[HSE06 + one-dimensional multiphonon theory] monoclinic HfO2 (P21/c), interstitial H next to interstitial N, net spin 0 μB at charge +2 and 1 μB at charge +1, in a metastable form at charge +1 (remark: one charge is never the lowest (negative U); from an extrapolated curve; near or past the s-wave limit, so it only shows fast capture; such values missed their lab check badly, and real capture can be far faster): electron capture cross section by direct multiphonon emission at room temperature for the defect in charge state +2 = 1.7e-13 cm², electron capture cross section by direct multiphonon emission at 150 K for the defect in charge state +2 = 3.7e-13 cm², electron capture cross section by direct multiphonon emission at 450 K for the defect in charge state +2 = 1.1e-13 cm², direct multiphonon rate coefficient for electron capture at room temperature into the defect with initial charge q = +2 = 1.6e-06 cm³/s, E_σ for electron capture near 300 K, initial charge state q = +2 = -0.03 eV